formula, case, functional, remark, result
"Si(100)-(2×1), with one Cl on each dimer atom", "etch step (*Si)2(*SiCl)SiCl + Br2(g) → (*Si)2SiBrCl + *SiBrCl (Br2 breaking the Si-Si dimer bond), 1.18 nm² cell", HSE06-D3(BJ)//r2SCAN+rVV10 with a ωB97M-V cluster correction, not checked against measurements, energy of adsorption before reaction (negative = favourable) -0.23 eV
α-cristobalite SiO2(101) with 4.9 Q3 silanols (single Si-OH) per nm², "reaction O-GaMe2* + NH3 → O-GaMe(NH2)* + CH4 (co-reactant's ligand exchange; following O-H* + GaMe3 → O-GaMe2* + CH4; the grafted Ga is bonded to one O and one OH of the surface), A = 1.63 nm² per surface cell", ωB97M-V//r2SCAN+rVV10 with a CCSD(T) cluster correction, not checked against measurements, "ΔE_ads before reaction (negative if bound) -1.01 eV; reaction energy with both reactants and products at infinite separation -0.31 eV; E_rxn with the gaseous product still adsorbed, relative to the separated reactants -0.46 eV; desorption energy E_des (gaseous product) 0.15 eV"